ZrInCuSe2S in Cmcm, #63; r2SCAN meta-GGA; copper electric field gradient (Vzz): 1.74 ×10²¹ V/m²; quadrupole asymmetry parameter for copper: 0.52; modulus of the copper nuclear quadrupole coupling e²Qq/h: 9.25 MHz; highest-frequency Cu NQR line: 4.83 MHz; indium electric field gradient (Vzz): 1.08 ×10²¹ V/m²; quadrupole asymmetry parameter for indium: 0.44
ZnCuCa2 in P4/mmm, #123; r2SCAN meta-GGA; calcium electric field gradient (Vzz): 0.13 ×10²¹ V/m²; quadrupole asymmetry parameter for calcium: 0.32; modulus of the calcium nuclear quadrupole coupling e²Qq/h: 0.130 MHz; highest-frequency Ca NQR line: 0.028 MHz; copper electric field gradient (Vzz): 0.86 ×10²¹ V/m²; quadrupole asymmetry parameter for copper: 0.00
Ag2LaO4 in I41/a, #88; r2SCAN meta-GGA; oxygen electric field gradient (Vzz): 10.2 ×10²¹ V/m²; quadrupole asymmetry parameter for oxygen: 0.93; modulus of the oxygen nuclear quadrupole coupling e²Qq/h: 6.32 MHz; highest-frequency O NQR line: 1.69 MHz
CrBa2F6 in P21/c, #14; r2SCAN+U; barium electric field gradient (Vzz): 7.40 ×10²¹ V/m²; quadrupole asymmetry parameter for barium: 0.43; modulus of the barium nuclear quadrupole coupling e²Qq/h: 42.2 MHz; highest-frequency Ba NQR line: 21.8 MHz; chromium electric field gradient (Vzz): -3.43 ×10²¹ V/m²; quadrupole asymmetry parameter for chromium: 0.25
Rh3HfSc2 in Cmmm, #65; r2SCAN meta-GGA; scandium electric field gradient (Vzz): -0.26 ×10²¹ V/m²; quadrupole asymmetry parameter for scandium: 0.01; modulus of the scandium nuclear quadrupole coupling e²Qq/h: 1.37 MHz; highest-frequency Sc NQR line: 0.294 MHz; hafnium electric field gradient (Vzz): 2.79 ×10²¹ V/m²; quadrupole asymmetry parameter for hafnium: 0.00
Zr4ON3F5 in P21/c, #14; r2SCAN meta-GGA; oxygen electric field gradient (Vzz): -1.64 ×10²¹ V/m²; quadrupole asymmetry parameter for oxygen: 0.38; modulus of the oxygen nuclear quadrupole coupling e²Qq/h: 1.01 MHz; highest-frequency O NQR line: 0.296 MHz
In7La in Fm-3m, #225; r2SCAN meta-GGA; lanthanum electric field gradient (Vzz): 0.00 ×10²¹ V/m²
Ni3ZnSi5 in C2/c; r2SCAN meta-GGA; zinc electric field gradient (Vzz): -0.49 ×10²¹ V/m²; quadrupole asymmetry parameter for zinc: 0.83; modulus of the zinc nuclear quadrupole coupling e²Qq/h: 1.45 MHz; highest-frequency Zn NQR line: 0.394 MHz
Ru2ZrY in P4/mmm, #123; r2SCAN meta-GGA; ruthenium electric field gradient (Vzz): -0.89 ×10²¹ V/m²; quadrupole asymmetry parameter for ruthenium: 0.84; modulus of the ruthenium nuclear quadrupole coupling e²Qq/h: 9.95 MHz; highest-frequency Ru NQR line: 2.70 MHz
In2Zr5Sc in Pbam, #55; r2SCAN meta-GGA; scandium electric field gradient (Vzz): -1.51 ×10²¹ V/m²; quadrupole asymmetry parameter for scandium: 0.31; modulus of the scandium nuclear quadrupole coupling e²Qq/h: 8.03 MHz; highest-frequency Sc NQR line: 1.70 MHz; indium electric field gradient (Vzz): -0.55 ×10²¹ V/m²; quadrupole asymmetry parameter for indium: 0.99
PdTbGe2 in Immm, #71; r2SCAN meta-GGA; palladium electric field gradient (Vzz): 3.76 ×10²¹ V/m²; quadrupole asymmetry parameter for palladium: 0.70; modulus of the palladium nuclear quadrupole coupling e²Qq/h: 60.1 MHz; highest-frequency Pd NQR line: 16.7 MHz
tetragonal yttrium oxide chloride; r2SCAN meta-GGA; yttrium electric field gradient (Vzz): 6.39 ×10²¹ V/m²; quadrupole asymmetry parameter for yttrium: 0.00; oxygen electric field gradient (Vzz): 0.35 ×10²¹ V/m²; quadrupole asymmetry parameter for oxygen: 0.00; modulus of the oxygen nuclear quadrupole coupling e²Qq/h: 0.215 MHz; highest-frequency O NQR line: 0.065 MHz
Zr5GeBi2 in Pbam, #55; r2SCAN meta-GGA; germanium electric field gradient (Vzz): 9.16 ×10²¹ V/m²; quadrupole asymmetry parameter for germanium: 0.29; modulus of the germanium nuclear quadrupole coupling e²Qq/h: 43.4 MHz; highest-frequency Ge NQR line: 7.18 MHz; bismuth electric field gradient (Vzz): -11.4 ×10²¹ V/m²; quadrupole asymmetry parameter for bismuth: 0.26
PuTl2O2Cl4 in C2/m, #12; r2SCAN+U; thallium electric field gradient (Vzz): -2.01 ×10²¹ V/m²; quadrupole asymmetry parameter for thallium: 0.80; oxygen electric field gradient (Vzz): 2.51 ×10²¹ V/m²; quadrupole asymmetry parameter for oxygen: 0.03; modulus of the oxygen nuclear quadrupole coupling e²Qq/h: 1.55 MHz; highest-frequency O NQR line: 0.466 MHz
Zn6ZrHf2 in P6/mmm, #191; r2SCAN meta-GGA; hafnium electric field gradient (Vzz): -29.9 ×10²¹ V/m²; quadrupole asymmetry parameter for hafnium: 0.00; modulus of the hafnium nuclear quadrupole coupling e²Qq/h: 2437 MHz; highest-frequency Hf NQR line: 522 MHz; zirconium electric field gradient (Vzz): -12.0 ×10²¹ V/m²; quadrupole asymmetry parameter for zirconium: 0.00
InRuCsH6 in P312, #149; r2SCAN meta-GGA; hydrogen electric field gradient (Vzz): 1.10 ×10²¹ V/m²; quadrupole asymmetry parameter for hydrogen: 0.23; modulus of the hydrogen nuclear quadrupole coupling e²Qq/h: 0.076 MHz; highest-frequency H NQR line: 0.062 MHz